TlPaO3 (Pm-3m); DD-r2SCANH with spin-orbit coupling; bandgap difference (lowest direct − fundamental, DD-r2SCANH): 0.18 eV
Ca3ZnMnO6 (R-3c, no. 167); r2SCAN+rVV10; total magnetic moment per atom: 0.00 μB/atom
La4PtTe3 (Cmmm, no. 65); hybrid DFT (HSE06); theoretical bandgap: 0.00 eV
MnAl2Si (P2_1/c, no. 14); DFT (r2SCAN); formation enthalpy: -0.16 eV atom⁻¹
marcasite-type RuSb2; r2SCAN+rVV10; bulk modulus: 131 GPa
Sr2CuO2Se (P4/mmm, no. 123); DFT (r2SCAN); formation enthalpy: -2.08 eV atom⁻¹
CeZr11O24 (P1, no. 1); DFT (r2SCAN); bulk modulus: 186 GPa
ScCoSi (Pnma), (201) surface; DFT (r2SCAN); adsorption energy of intact NH3 (r²SCAN): -1.17 eV
MnFeAl12 (Amm2, no. 38); DFT (r2SCAN); bulk modulus: 104 GPa
Sc4V23FeGe24 (C2, no. 5); DFT (r2SCAN) (remark: the magnetic order is undecided); total magnetic moment per atom: 0.05 μB/atom
Sr2SnSe3F2 (011) surface (Pnma, no. 62); the study of adsorption in HSE06 (starting from r2SCAN's structures); E_ads of CO (HSE06): -0.23 eV
Rh16W7MoO48 (100) surface (Fmmm, no. 69); DFT (r2SCAN); E_surf: 1.34 J m-2